Simulation summary

- tetragonal zirconium oxide ZrO2 (#137), tetragonal structure, uniaxial tension along [100], other stresses relaxed: r2SCAN (remark: past the first instability in r2SCAN) transverse strain (along [010], at 2.5% tensile strain) -1.4 %, transverse strain (along [010], at 5% tensile strain) -2.7 %, transverse strain (along [010], at 7.5% tensile strain) -4.0 %, transverse strain (along [010], at 10% tensile strain) -5.0 %, transverse strain (along [010], at 12.5% tensile strain) -6.1 %, transverse strain (along [010], at 15% tensile strain) -7.1 %
- rhombohedral gallium oxide Ga2O3 (#167), corundum structure, uniaxial tension along [2-1-10], all other stress components relaxed: r2SCAN (remark: past the first instability in r2SCAN) transverse strain (perpendicular to the load and to [01-10], at 11.6% tensile strain) -2.2 %, transverse strain (perpendicular to the load and to [01-10], at 12.1% tensile strain) -2.2 %, transverse strain (perpendicular to the load and to [01-10], at 12.5% tensile strain) -2.3 %, transverse strain (perpendicular to the load and to [01-10], at 13.1% tensile strain) -2.4 %, transverse strain (perpendicular to the load and to [01-10], at 13.8% tensile strain) -2.4 %, transverse strain (perpendicular to the load and to [01-10], at 15% tensile strain) -2.6 %
- cubic niobium carbide NbC (#225), under uniaxial tension along [110], all other stress components relaxed: r2SCAN transverse strain (perpendicular to the load and to [001], at 1% tensile strain) -0.3 %, transverse strain (perpendicular to the load and to [001], at 2.5% tensile strain) -0.8 %, transverse strain (perpendicular to the load and to [001], at 5% tensile strain) -1.6 %, transverse strain (perpendicular to the load and to [001], at 7.5% tensile strain) -2.2 %
- hexagonal cadmium selenide CdSe (#186), wurtzite phase, under uniaxial tensile stress in the [10-10] direction: r2SCAN transverse strain (along [-12-10], at 15% tensile strain) -5.0 %, transverse strain (along [-12-10], at 17.5% tensile strain) -5.4 %, transverse strain (along [-12-10], at 19.3% tensile strain) -5.4 %, transverse strain (along [-12-10], at 20% tensile strain) -5.4 %, transverse strain (along [-12-10], at 20.6% tensile strain) -5.4 %, transverse strain (along [-12-10], at 21.2% tensile strain) -5.2 %
- cubic Ru (#225), compressive loading in the [100] direction, uniaxial stress state: r2SCAN (remark: run without spin, though a magnetic state lies lower at the highest stress; past the first instability in r2SCAN) transverse strain (perpendicular to the load and to [010], at 10% compressive strain) 3.9 %, transverse strain (perpendicular to the load and to [010], at 12% compressive strain) 4.9 %, transverse strain (perpendicular to the load and to [010], at 14% compressive strain) 6.2 %, transverse strain (perpendicular to the load and to [010], at 14.5% compressive strain) 6.6 %, transverse strain (perpendicular to the load and to [010], at 15% compressive strain) 7.0 %, transverse strain (perpendicular to the load and to [010], at 15.5% compressive strain) 7.4 %
- tetragonal ZrAl3 intermetallic (#139), D0_23, relaxed tension along [110]: r2SCAN transverse strain (along [001], at 15% tensile strain) -3.6 %, transverse strain (along [001], at 17.5% tensile strain) -4.4 %, transverse strain (along [001], at 20% tensile strain) -5.6 %